First-principles data

Ti2PdSiGe in Pmc2_1 was studied in r²SCAN+SOC, where its theoretical band gap equals 0.00 eV. The (110) face of MgRuRhSi in F-43m (8.4 Å thick layer) was studied in r2SCAN, where its work function equals 4.29 eV. The (11-20) face of KAsF6 in R-3m (11.2 Å thick layer) was studied in WC, where its ionization energy equals 9.43 eV. 4Hb-TaS2 in P6_3/mmc was studied in LDA+U, where its density of states within about 0.4 eV of the Fermi level equals 0.507 states/eV per atom. Y2Ni6B in Fm-3m was studied in PBEsol, where its volume equals 12.8 Å³/atom. Within HISS+SOC, the (001) face of Ca2LaSbO6 in P2_1/c (12.3 Å thick layer) (remark: doubtful: the cells may differ in a second way, such as a distortion that only some of them made, so their differences needn't come from the stated change) is found to have an ionization energy of 5.75 eV. Within PBEsol, Sn substituting for In (site 1 of 7) in In7P4As3 in R3m (1 in 21) (remark: doubtful: it relaxed to a cell whose proportions differ from the given one's by over 8%) is found to have a theoretical gap between filled and empty levels of 0.000 eV. Sc3Zn4Sn2 in P-62m was studied in PBEsol+SOC (remark: doubtful: it includes the strain energy of another functional's geometry), where its formation energy equals -0.47 eV/atom.